Simulation summary

| compound | space group | method | remark | net magnetic moment μ [μ_B/atom] |
|---|---|---|---|---|
| CsHfF5 | P4/mmm | PBE0 | - | 0.00 |
| Cu2Sb-type MnFeAs | - | r2SCAN+rVV10 | - | 0.00 |
| UO2(OH)2·2H2O | P21/c | r2SCAN+rVV10 | - | 0.00 |
| SrPbFe2O5 | #129 | r2SCAN | - | 0.00 |
| CdCrO3(SO4) | #2 | r2SCAN | - | 0.00 |
| BaEu2Au2Sb2 | #71 | PBE | - | 1.98 |
| ReNF | Pnma | r2SCAN | - | 0.00 |
| lead bismuth oxyiodide | #63 | PBE | - | 0.00 |
| Li2CoS2 | #119 | r2SCAN+rVV10 | - | 0.30 |
| Na2GeOsO6 | #14 | r2SCAN | - | 0.20 |
| FeCr4S8 | #216 | r2SCAN | - | 0.48 |
| LaYI3Cl3 | #174 | r2SCANh | - | 0.00 |
| Ba3Sr2Fe3O12 | R3m | r2SCAN+U | the magnetic order is undecided | 0.60 |
| PuCrH8 | #126 | r2SCAN | - | 0.00 |
| Mg2ZnN2 | #15 | HSE06 | - | 0.00 |
| Nb2Se | #129 | r2SCAN+rVV10 | - | 0.00 |
| Na4MgGe2Se6 | #5 | r2SCAN | - | 0.00 |
| HgPt2I6 | I4/mcm | r2SCAN+rVV10 | - | 0.00 |
| CsRbPd | #62 | r2SCAN | - | 0.00 |
| CuScZr2S6 | #162 | r2SCAN | - | 0.00 |
| UFeB4 | #65 | r2SCAN | - | 0.00 |
| yttrium platinum antimonide | #216 | PBE | - | 0.00 |
| RbPaSe3 | P63/mmc | r2SCAN+rVV10 | - | 0.00 |
| ThI3F | C2/m | rev-vdW-DF2 | - | 0.00 |
| Zr2Pt2In | #136 | r2SCAN | - | 0.00 |
| Rb2NbOCl5 | #107 | r2SCANh | - | 0.00 |
| Sc2Ni | #140 | PBE | - | 0.00 |
| vacancy-ordered double perovskite rubidium hexachlorotitanate | #225 | PBE | - | 0.00 |
| RbGd3S5 | #63 | PBE | - | 0.00 |
| Ag5BiSe4 | Cmc21 | r2SCAN+D4 | - | 0.00 |
| ordered Na1.5Li1.5AlP2 | #25 | r2SCAN | - | 0.00 |
| Rb2MnCoH6 | #139 | r2SCAN | - | 0.00 |